{"formula": "the aqueous equilibrium [Cr(CH3N5)(OH)(H2O)4]²⁺ ⇌ [Cr(CH3N5)(OH)2(H2O)3]⁺ + H⁺", "case": "ligand, in any protonation state: 5-aminotetrazolate", "xc": "PBE0-D3(BJ)/SMD//B3LYP-D4 with 12 explicit outer waters", "remark": "the same calculation in ωB97M-V/SMD missed its lab check; the method's mean absolute error on like measurements is 2.2 log units", "pKa at 25 °C": 5.9}